Simulation summary

Crystal  Case  Method  Remark  Vertical level above valence band of In0.5Ga0.5As (charge 0 to +1) [eV]  Relaxation energy after the vertical transition (charge 0 to +1) [eV]  Mass-weighted displacement ΔQ between the charge states (+1/0) [amu^½ Å]
In vacancy near the interface of pseudomorphic In0.5Ga0.5As on InP(001)  6.7 Å into the InP from interface 1, at a site bonded to 4 P  hybrid DFT (HSE06)  one site in one model; one charge is only metastable; the defect moves or rebonds away from this site; this method missed its lab check; includes rebonding  0.37  0.47  25.2